SiH3Cl adsorbed on the Mo(110) surface
functional: detailed balance with unit sticking on optB88-vdW//rev-vdW-DF2
remark: the same calculation in rev-vdW-DF2 missed its lab check on binding energies; some starts fell apart, so it may be short-lived
base-10 logarithm of the desorption rate constant in s⁻¹ at 200 °C: -8.5
base-10 logarithm of the desorption rate constant in s⁻¹ at 300 °C: -4.2
base-10 logarithm of the desorption rate constant in s⁻¹ at 400 °C: -1.2

SiF4 adsorbed on the Si-terminated (112) surface of tetragonal MoSi2
functional: detailed balance with unit sticking on rev-vdW-DF2
remark: this method missed its lab check on binding energies
base-10 logarithm of the desorption rate constant in s⁻¹ at 200 °C: 13.0
base-10 logarithm of the desorption rate constant in s⁻¹ at 300 °C: 13.2
base-10 logarithm of the desorption rate constant in s⁻¹ at 400 °C: 13.3

SiH3CH3 adsorbed on Si-terminated MnP-type RhSi(011) (axes b < a < c)
functional: detailed balance with unit sticking on r2SCAN+rVV10//rev-vdW-DF2
remark: the same calculation in rev-vdW-DF2 missed its lab check on binding energies
base-10 logarithm of the desorption rate constant in s⁻¹ at 200 °C: 9.8
base-10 logarithm of the desorption rate constant in s⁻¹ at 300 °C: 10.8
base-10 logarithm of the desorption rate constant in s⁻¹ at 400 °C: 11.4

SiH3CH3 adsorbed on δ-Ni2Si(100) (b < a < c setting) with Ni termination
functional: detailed balance with unit sticking on r2SCAN+rVV10//rev-vdW-DF2
remark: the same calculation in rev-vdW-DF2 missed its lab check on binding energies
base-10 logarithm of the desorption rate constant in s⁻¹ at 200 °C: -5.6
base-10 logarithm of the desorption rate constant in s⁻¹ at 300 °C: -1.8
base-10 logarithm of the desorption rate constant in s⁻¹ at 400 °C: 0.9

SiCl2 adsorbed on the Rh(111) surface
functional: detailed balance with unit sticking on r2SCAN+rVV10//rev-vdW-DF2
remark: the same calculation in rev-vdW-DF2 missed its lab check on binding energies; the slab's lower magnetic state isn't used
base-10 logarithm of the desorption rate constant in s⁻¹ at 200 °C: -24.8
base-10 logarithm of the desorption rate constant in s⁻¹ at 300 °C: -17.6
base-10 logarithm of the desorption rate constant in s⁻¹ at 400 °C: -12.5

CH3CHNCH3 adsorbed on CsCl-type RuSi(110) with Ru/Si termination
functional: detailed balance with unit sticking on r2SCAN+rVV10//rev-vdW-DF2
remark: the same calculation in rev-vdW-DF2 missed its lab check on binding energies
base-10 logarithm of the desorption rate constant in s⁻¹ at 200 °C: 4.5
base-10 logarithm of the desorption rate constant in s⁻¹ at 300 °C: 6.6
base-10 logarithm of the desorption rate constant in s⁻¹ at 400 °C: 8.0

CH2NH adsorbed on Al-terminated RuAl(100)
functional: detailed balance with unit sticking on rev-vdW-DF2
remark: this method missed its lab check on binding energies
base-10 logarithm of the desorption rate constant in s⁻¹ at 200 °C: -0.4
base-10 logarithm of the desorption rate constant in s⁻¹ at 300 °C: 2.7
base-10 logarithm of the desorption rate constant in s⁻¹ at 400 °C: 4.9

CH2CHOH adsorbed on Ni(111)
functional: detailed balance with unit sticking on optB88-vdW//rev-vdW-DF2
remark: the same calculation in rev-vdW-DF2 missed its lab check on binding energies
base-10 logarithm of the desorption rate constant in s⁻¹ at 200 °C: 6.7
base-10 logarithm of the desorption rate constant in s⁻¹ at 300 °C: 8.5
base-10 logarithm of the desorption rate constant in s⁻¹ at 400 °C: 9.8